First-principles data

Task: estimate the DFT (r2SCAN) result for Al2KNaTe4 [I422] (under uniaxial strain of -3% in the [001] direction) (remark: without LO-TO splitting).
Answer: ω_max(Γ) 352 cm-1